Computed values

## Tm4CrGa6Sn6 (Im-3m)
PBE results
volume per atom: 21.8 Å³ per atom

## MgHf11Si8 (P4/m)
PET-OMat-S (machine-learned potential) results
elastic stiffness constant C44: 112.7 GPa